Simulation summary

We ran ωB97M-V/SMD//B3LYP-D4 on the second transition state in the aqueous cleavage of the Si-Si bond of SiH(OH)2-SiH3 (a cluster model of silicon) by HF2⁻ (3 further explicit waters, etchant at 1 mol/L, associative path; at this point: Si-Si breaks) and found that its bond order (Wiberg) of the Si–Si linkage to the departing fragment is 0.24, its partial charge on the central Si from IAO population analysis is 1.64 e and its IAO charge on the leaving Si is -0.27 e. When the transition state for the gas-phase reaction of HfCl₄ with Si(OH)(NH₂)₃ to give Hf(OSi(NH₂)₃)Cl₃ and HCl (singlet path; second reactant: a molecular model of a silanol on nitride; surface modeled: silicon nitride) is calculated with ωB97X-D3(BJ) (remark: another of the model's groups binds in the highest saddle, which may lie too low), the interatomic distance R(Hf-Cl) of the cleaving bond is 2.81 angstrom, the Mayer bond order of the scissile hafnium–chlorine bond is 0.37, the interatomic distance R(H-O) of the cleaving bond is 1.51 angstrom, the Mayer bond order of the scissile hydrogen–oxygen bond is 0.16, the distance between the Hf and O atoms of the bond being made is 2.08 angstrom and the Hf–O Mayer bond order (forming bond) is 0.72. When gaseous CH3CHCH2CH3 is calculated with ωB97M-V//ωB97X-D3(BJ) (remark: not checked against measurements), the ionization energy (adiabatic) is 7.09 eV. When a complex of a Te substitutional and a Ga substitutional (Te_Si–Ga_Si) in c-Si (defect charge of +1) is calculated with r²SCAN (remark: such values missed their lab check; one k-point can split like atoms by about 0.3 eV; the frozen core may make Si's shifts 10 to 20% too large), the Si 2p binding-energy shift from the defect-free crystal in the initial-state approximation (average of 3 atoms 3.0 Å from the defect center) is -0.06 eV, the Si 2p binding-energy shift from the defect-free crystal in the initial-state approximation (average of 3 atoms 3.3 Å from the defect center) is 1.00 eV, the Si 2p binding-energy shift from the defect-free crystal in the initial-state approximation (average of 5 atoms 4.0 Å from the defect center) is 0.21 eV, the Si 2p binding-energy shift from the defect-free crystal in the initial-state approximation (average of 2 atoms 4.1 Å from the defect center) is 0.38 eV, the Si 2p binding-energy shift from the defect-free crystal in the initial-state approximation (average of 3 atoms 4.7 Å from the defect center) is 0.13 eV and the Si 2p binding-energy shift from the defect-free crystal in the initial-state approximation (average of 3 atoms 5.1 Å from the defect center) is 0.38 eV. We ran r²SCAN with HSE06 band edges on H substituting for O (H_O) in Pb₂ZrTiO₆ [R3m] (Wyckoff 9b, coordination shell 1 × Ti and 1 × Zr, mean distance 2.05 Å) (remark: this method missed its lab check) and found that its highest stable defect charge state is 1 e and its lower end of the stable charge-state range is -1 e. When the gas-phase reaction TaO(OiPr)3 → Ta(O)H(OiPr)2 + Me2CO is calculated with ωB97M(2)//PBE0-D3(BJ) (remark: not checked against measurements), the ΔH(298 K) of reaction is 202.0 kJ/mol. We ran PBE0-D3(BJ)//ωB97X-D3(BJ) on the gas-phase dissociative electron attachment e⁻ + Ga(SiMe3)Cl2 → Ga(SiMe3)Cl + Cl⁻ (remark: not checked against measurements) and found that its 0 K thermochemical threshold energy is 0.75 eV. We ran transition-state theory on r²SCAN+rVV10 on the reaction RuCp2 → Ru(C5H5)* + C5H5* (RuCp2 = bis(cyclopentadienyl)ruthenium) on Cu2O(100) with 5.6 bridging OH per nm² (a model of copper's native oxide) (1.43 nm² cell, gas at 10 Pa) (remark: this method missed its lab check on sticking probabilities; with estimated vibrations) and found that its log10 of the prefactor of the reaction from the adsorbed state in s⁻¹ at 250 °C is 12.8 and its lg(k/s⁻¹) for the reaction starting from the adsorbed state, 250 °C is -12.2. When SiF₃ adsorbed on the Si-terminated Mo₅Si₃(110) surface is calculated with RPBE//rev-vdW-DF2 (remark: the same calculation in rev-vdW-DF2 missed its lab check), the energy of formation from HF(g), SiH₄(g) and H₂(g) is -3.69 eV. We ran scalar-relativistic PBE0 on the isolated neutral Ti–Xe diatomic system (lowest state found, head-on (180° c.m. scattering), c.m. energies) (remark: not checked against measurements) and found that its minimum approach distance at an energy of 1 eV is 2.418 angstrom, its minimum approach distance at an energy of 3 eV is 2.137 angstrom, its minimum approach distance at an energy of 10 eV is 1.808 angstrom, its minimum approach distance at an energy of 30 eV is 1.498 angstrom, its minimum approach distance at an energy of 100 eV is 1.159 angstrom and its minimum approach distance at an energy of 300 eV is 0.878 angstrom. We ran r²SCAN on r²SCAN+rVV10 geometries on a surface Mo atom (bonded to 10 Mo, and to Cl of the adsorbate; 0.1 Å above the adsorbate-free surface's top heavy atom; one of 4 alike) beside intact adsorbed TaCl5 on clean Mo(110) (θ = 0.89 nm⁻²) (remark: at best metastable, as a reacted form is lower) and found that its ground-state q_Bader(Mo) is 0.06 e, its Bader charge on Mo in the core-hole state, including the charge of the hole is -0.35 e and its initial-state Mo 3d5/2 CLS range over like atoms (max − min) is 0.16 eV. We ran r²SCAN+rVV10 on La substituting for Mo (La_Mo) in 2H-MoS₂ [P6₃/mmc] (remark: this charge state isn't settled) and found that its net atomic charge of La from Bader analysis, defect charge state -1 is 1.54 e. When the ionizing collision of an electron with a free BiOF molecule producing BiO + F⁺ + 2e is calculated with ωB97M-V//ωB97X-D3(BJ) (remark: not checked against measurements), the 0 K thermochemical threshold energy is 21.33 eV. We ran HSE06 on r²SCAN+rVV10 geometries on Pca2₁ Hf₀.₅Zr₀.₅O₂ with 6.25% Y on cation sites, compensated by vacancies on 1.56% of O sites (+3% biaxially strained (001) film, disorder represented by a single Hf₁₅Zr₁₅Y₂O₆₃ SQS, concerted polarization flip via Pbcm as the oxygens pass between cations from one side of their plane to the other) and found that its theoretical band gap (at the transition state) is 4.52 eV. We ran r²SCAN+rVV10 on SiCl₄ on the bare (11-20) face of 4H-SiC (intact molecule, surface coverage 0.93 nm^-2) (remark: at best metastable, as a reacted form is lower in r2SCAN+rVV10) and found that its Bader charge on the adsorbate (net, positive for electron loss) is 0.00 e and its adsorption-induced change in vacuum level, ΔE_vac is -0.71 eV. We ran r²SCAN on an O atom (bonded to 1 In, 1 Ga and 1 Zn; 3.84 Å from the defect) at interstitial H (charge +1; as a hydroxyl; nearest metals In at 2.5 Å, In at 2.7 Å, In at 2.7 Å, Zn at 2.7 Å and Ga at 2.7 Å) in amorphous InGaZnO₄ generated with a cooling rate of 3 K/ps (remark: not checked against measurements; a learned potential made the glass; without the cell's charged background, about 0.2 eV higher per unit of positive charge; with the core hole its sign may differ) and found that its initial-state contribution to the O 1s binding energy shift from the average over O atoms in the defect-free film is -0.07 eV and its initial-state chemical shift of the O 1s XPS binding energy from the same atom's defect-free value is 0.26 eV.